Simulation summary

r2SCAN+rVV10 run on MgTe(10-10) on an YF3(101) substrate finished: W_sep = 0.649 J/m², shortest interatomic distance across the interface = 1.95 Å, interface dipole Δ = 1.30 eV
r2SCAN+rVV10 run on Sb(0001) on an Ag(111) substrate finished: W_sep = 1.03 J/m², shortest interatomic distance across the interface = 2.70 Å, Φ(Sb) − Φ(Ag) = -0.251 eV
r2SCAN+rVV10 run on P213 RhSi(110) on Pnma LaInO3(100) (remark: this method failed a lab check: work of separation) finished: W_sep = 1.79 J/m²
r2SCAN+rVV10 run on Co2AlSi2(11-20) on a Ga2AsP(100) [zincblende (110)] substrate, fit 2 (remark: this method failed a lab check: work of separation) finished: W_sep = 1.86 J/m²